diamond cubic silicon (Fd-3m), pair made of a C substitutional and a F interstitial defect, charge 0, spin 1/2, about Cs symmetry, nucleus: Si with 4 Si at 2.35 to 2.41 Å, 4.17 Å from the atom with the most spin, mean of 2 alike
functional: r2SCAN on HSE06 geometries
remark: this charge is never the stable one; probably depends on the cell's size; the isotropic part lacks core polarization
Fermi-contact hyperfine coupling a for silicon-29: -26.7 MHz
A_dip(²⁹Si) (A∥ = A_iso + 2A_dip): -0.38 MHz